At the r2SCAN+rVV10 level, Li2CeBr6 (space group P-31c) shows a number of 5d electrons per cerium atom in filled states of 2.0, a number of 4f electrons per cerium atom in filled states of 1.0, an occupied Ce 4f band centre relative to the VBM of -0.54 eV, a number of 4p electrons per bromine atom in filled states of 5.4 and an occupied Br 4p band centre relative to the VBM of -1.10 eV.
At the r2SCAN+rVV10 level, BiLa₆As₂Se₃ (space group C2/m) shows a number of 5d electrons per lanthanum atom in filled states of 2.0, a number of 4f electrons per lanthanum atom in filled states of 0.2, a La 4f-band center vs. EF (occupied states) of -2.23 eV, a number of 6s electrons per bismuth atom in filled states of 1.5, a Bi 6s-band center vs. EF (occupied states) of -10.83 eV and a number of 6p electrons per bismuth atom in filled states of 3.6.
According to DFT-r2SCAN, LaNi2Ge2 (space group I4/mmm) has a number of 5d electrons per lanthanum atom in filled states of 2.2, a La 5d-band center vs. EF (occupied states) of -2.69 eV, a number of 4f electrons per lanthanum atom in filled states of 0.2, a La 4f-band center vs. EF (occupied states) of -1.99 eV, a number of 3d electrons per nickel atom in filled states of 8.9 and a Ni 3d-band center vs. EF (occupied states) of -1.91 eV.
According to r2SCAN+rVV10, PuY₃K₃Se₈ (space group R-3m) has a number of 4p electrons per selenium atom in filled states of 4.8 and an occupied Se 4p band centre relative to the VBM of -1.75 eV.
At the DFT-r2SCAN level, AlGa₂In (space group P4/mmm) shows a number of 5s electrons per indium atom in filled states of 1.2, an In 5s-band center vs. EF (occupied states) of -4.60 eV, a number of 5p electrons per indium atom in filled states of 1.7, an In 5p-band center vs. EF (occupied states) of -4.21 eV, a number of 4s electrons per gallium atom in filled states of 1.3 and a Ga 4s-band center vs. EF (occupied states) of -5.21 eV.
According to r2SCAN+rVV10, C₁₁H₈O₄ (space group P-1) has a number of 2p electrons per carbon atom in filled states of 2.6, an occupied C 2p band centre relative to the VBM of -5.03 eV, a number of 1s electrons per hydrogen atom in filled states of 0.7, an occupied H 1s band centre relative to the VBM of -5.43 eV, a number of 2p electrons per oxygen atom in filled states of 4.4 and an occupied O 2p band centre relative to the VBM of -3.86 eV.
At the DFT-r2SCAN level, Al₂Cu₃La (space group Cmmm) shows a number of 3p electrons per aluminum atom in filled states of 2.5 and an Al 3p-band center vs. EF (occupied states) of -3.05 eV.
At the DFT-r2SCAN level, Cr₂SbS₂ (space group P2₁/m) shows a number of 3d electrons per chromium atom in filled states of 4.9, a Cr 3d-band center vs. EF (occupied states) of -2.19 eV, a number of 5s electrons per antimony atom in filled states of 1.7, a Sb 5s-band center vs. EF (occupied states) of -9.11 eV, a number of 5p electrons per antimony atom in filled states of 3.4 and a Sb 5p-band center vs. EF (occupied states) of -2.65 eV.
According to r2SCAN+rVV10, Ba2CdAs2 (space group Cmc21) has a number of 5p electrons per barium atom in filled states of 6.0, an occupied Ba 5p band centre relative to the VBM of -13.18 eV, a number of 4d electrons per cadmium atom in filled states of 10, an occupied Cd 4d band centre relative to the VBM of -8.54 eV, a number of 4s electrons per arsenic atom in filled states of 1.8 and an occupied As 4s band centre relative to the VBM of -9.55 eV.
At the r2SCAN+rVV10 level, Sb17S27 (space group P1) shows a number of 5s electrons per antimony atom in filled states of 1.8, a Sb 5s-band center vs. EF (occupied states) of -8.49 eV, a number of 5p electrons per antimony atom in filled states of 2.4, a number of 3p electrons per sulfur atom in filled states of 4.5 and a S 3p-band center vs. EF (occupied states) of -2.86 eV.
According to r2SCAN+rVV10, CuCs₅O₂Se (space group P4/mmm) has a number of 4p electrons per selenium atom in filled states of 5.4 and an occupied Se 4p band centre relative to the VBM of -1.54 eV.
According to r2SCAN+rVV10, KZnScCl6 (space group P-31c) has a number of 3p electrons per potassium atom in filled states of 6.0, an occupied K 3p band centre relative to the VBM of -10.99 eV, a number of 3d electrons per zinc atom in filled states of 10, an occupied Zn 3d band centre relative to the VBM of -4.63 eV, a number of 3d electrons per scandium atom in filled states of 1.5 and a number of 3p electrons per chlorine atom in filled states of 5.6.
According to DFT-r2SCAN, In₅IrTh (space group P4/mmm) has a number of 6d electrons per thorium atom in filled states of 3.1, a Th 6d-band center vs. EF (occupied states) of -2.73 eV, a number of 5f electrons per thorium atom in filled states of 0.5, a Th 5f-band center vs. EF (occupied states) of -1.07 eV, a number of 5d electrons per iridium atom in filled states of 8.1 and an Ir 5d-band center vs. EF (occupied states) of -2.67 eV.
At the DFT-r2SCAN level, Sc2IrGe2 (space group P4/mbm) shows a number of 4p electrons per germanium atom in filled states of 3.1 and a Ge 4p-band center vs. EF (occupied states) of -3.60 eV.
According to DFT-r2SCAN, MgBa₂SbO₆ (space group R-3m) has a number of 5p electrons per barium atom in filled states of 5.9, a Ba 5p-band center vs. EF (occupied states) of -10.43 eV, a number of 5s electrons per antimony atom in filled states of 0.6, a Sb 5s-band center vs. EF (occupied states) of -7.18 eV, a number of 5p electrons per antimony atom in filled states of 1.0 and a Sb 5p-band center vs. EF (occupied states) of -3.94 eV.
At the DFT-r2SCAN level, Pt₂RuNb (space group P4/mmm) shows a number of 4d electrons per niobium atom in filled states of 4.0, a Nb 4d-band center vs. EF (occupied states) of -3.67 eV, a number of 4d electrons per ruthenium atom in filled states of 7.3, a Ru 4d-band center vs. EF (occupied states) of -2.70 eV, a number of 5d electrons per platinum atom in filled states of 8.8 and a Pt 5d-band center vs. EF (occupied states) of -4.34 eV.